Calculated properties

Compound, Space group, System, Functional, Length of the most stretched Mo–Mo bond at 0% tensile strain [Å], Length of the most stretched Mo–Mo bond at 1% tensile strain [Å], Length of the most stretched Mo–Mo bond at 2.5% tensile strain [Å], Length of the most stretched Mo–Mo bond at 5% tensile strain [Å], Length of the most stretched Mo–Mo bond at 7.5% tensile strain [Å], Length of the most stretched Mo–Mo bond at 10% tensile strain [Å]
Mo, "Im3̄m, cubic", "stretched along [100] with all other stress components relaxed to a constant 2 GPa hydrostatic tension, stress and strain in excess of their hydrostatic values", r2SCAN, 3.159, 3.191, 3.238, 3.317, 3.396, 3.475